Simulation summary

V2Te2O7F2 (P-1) by PBEsol => largest hopping integral in the frontier d bands 0.154 eV, on-site energy spread within the frontier d manifold 0.00 eV, frontier d-band width 0.56 eV, dimensionality of the network of ions linked by large transfer integrals 0.00
CuBrCl (Cmc2_1) by PBEsol => largest hopping integral in the frontier d bands 0.129 eV, on-site energy spread within the frontier d manifold 0.00 eV, frontier d-band width W 0.96 eV, dimensionality of the network of ions linked by large transfer integrals 1
orthorhombic perovskite CuSeO3 by PBEsol => largest hopping integral in the frontier d bands 0.068 eV, on-site energy spread within the frontier d manifold 0.00 eV, frontier d-band width 0.75 eV, dimensionality of the network of ions linked by large transfer integrals 1
AgSnF6 (P-1) by r²SCAN => largest hopping integral in the frontier d bands 0.044 eV, on-site energy spread within the frontier d manifold 0.00 eV, frontier d-band width 0.33 eV, dimensionality of the network of ions linked by large transfer integrals 1